a-InGaZnO4 (low density, 4.75 g/cc), O atom (bonded to 2 In and 1 Ga at 1.81 to 2.21 Å), pristine, quenched model 1 by HSE06 on r2SCAN geometries (remark: such values missed their lab check; a learned potential made the glass; the sign means little, as η is near 1) -> quadrupole coupling C_Q of ¹⁷O -5.86 MHz